Crystal & System & Functional & Remark & Result \\
\hline
decomposition of adsorbed BH2N(C(CH3)(NCH3))(CH3) to adsorbed BHN(C(CH3)(NCH3))(CH3) and adsorbed H over Ru(10-11) & - & harmonic transition-state theory on optB88-vdW//rev-vdW-DF2 & the same calculation in rev-vdW-DF2 missed its lab check on barriers & log10 of the reverse rate constant in s⁻¹ at 300 °C, per site at unit coverages 8.8; reactive sticking coefficient at 300 °C (log10) 0.0 \\
reaction HI* → H* + I* on Mo(110) precovered with 2.3 acac per nm² & 1.75 nm² cell, acac: acetylacetonate & harmonic transition-state theory on rev-vdW-DF2 & this method missed its lab check on clean surfaces' barriers; the layer rearranges into a higher form than its reference, and a lower one may exist; the layer has a lower arrangement that the search missed; the saddle is mainly another motion than the bond's breaking & log10 of the reverse rate constant in s⁻¹ at 300 °C, per site at unit coverages -13.2 \\